DFT results

## triclinic RaI₄ (P1̄)
r²SCAN results
remark: doubtful: it includes the strain energy of another functional's geometry
formation energy: -1.39 eV per atom

## trigonal V₅TiS₆ (P3̄1m)
GGA-PBEsol results
formation energy: -1.13 eV per atom

## triclinic GaAl₄N₃As₂ (P1)
r²SCAN results
formation energy: -0.84 eV per atom

## rhombohedral CoMn₃Mo₂ (R3̄m)
r²SCAN results
remark: doubtful: the reference from which the result counts may be unsound
formation energy: 0.21 eV per atom

## CsKMoOF5 (Imm2)
r²SCAN results
formation energy: -2.89 eV per atom

## tetragonal BeMgSi₂P₄ (I4̄)
r²SCAN results
formation energy: -0.44 eV per atom

## monoclinic Mg₁₂S₁₀TeSe (C2)
r²SCAN results
formation energy: -1.58 eV per atom

## cubic IrMn₃Si (P2₁3)
GGA-PBEsol results
formation energy: -0.22 eV per atom

## SnCd3S4 (I-42m)
HSE results
formation energy: -0.55 eV per atom

## tetragonal V₂InYO₈ (I4̄m2)
r2SCAN+D3(BJ)-ATM results
formation energy: -2.76 eV per atom

## HfFe5 (F-43m)
LDA results
remark: doubtful: it includes the strain energy of another functional's geometry
formation energy: -0.12 eV per atom

## cubic BiHgBaNa (F4̄3m)
mBEEF results
remark: doubtful: it includes the strain energy of another functional's geometry
formation energy: -0.69 eV per atom

## tetragonal BiZr (P4/nmm)
GGA-PBEsol results
formation energy: -0.43 eV per atom

## monoclinic ReWS₃Se (Cm)
rVV10 results
formation energy: -0.52 eV per atom

## Mo3Ge2Si4 (I4/mmm)
r²SCAN results
formation energy: -0.33 eV per atom

## cubic GaAl₃Hg₄Co₄Rh₄ (P4̄3m)
GGA-PBEsol results
formation energy: -0.11 eV per atom

## tetragonal Sr₄Pd₄Au₄As₄BiSb₃ (I4mm)
rVV10 results
remark: doubtful: it includes the strain energy of another functional's geometry
formation energy: -0.56 eV per atom

## monoclinic Ni₃Pt₂ (Pm)
MS1 results
remark: doubtful: it includes the strain energy of another functional's geometry
formation energy: -0.15 eV per atom

## RuIr3Si2 (Pmc21)
mBEEF results
remark: doubtful: it includes the strain energy of another functional's geometry
formation energy: -0.46 eV per atom

## orthorhombic Rh₃GeBi₂ (Cmc2₁)
r²SCAN results
formation energy: -0.31 eV per atom

## tetragonal ThAsS (P4/nmm)
r2SCAN+SOC results
remark: doubtful: it includes the strain energy of another functional's geometry
formation energy: -1.77 eV per atom

## orthorhombic NiCo₆Ti₅ (Immm)
GGA-PBEsol results
formation energy: -0.40 eV per atom

## Rb2K2LiAgAs2 (P-1)
MACE-MPA-0 (machine-learned potential) results
formation energy: -0.42 eV per atom

## orthorhombic perovskite sodium iron trifluoride
WC results
remark: doubtful: it includes the strain energy of another functional's geometry
formation energy: -2.35 eV per atom